Simulation summary

Compound; Case; Functional; Strain energy per atom [meV per atom]; in-plane uniaxial stress (+ tensile, − compressive) [N/m]
TaWS4; sheet, +2.25% uniaxial strain in its plane, at right angles to a shortest lattice vector, other dimensions held; PET-OMAD-S (machine-learned potential); 5.255; 2.460